Calculated properties

α-cristobalite SiO2(101) with 4.9 single silanols per nm², band of the antisymmetric C-H stretch of CH3 bonded to Si (4 modes per cell) at the reacting site after the step O-H* + SiMe3(NC4H8) → O-SiMe2(NC4H8)* + CH4, 1.6 nm² cell
functional: DFT (PBEsol)
remark: such values missed their lab check in r2SCAN+rVV10; the product may have lower forms
harmonic wavenumber (intensity-weighted mean): 3039 cm-1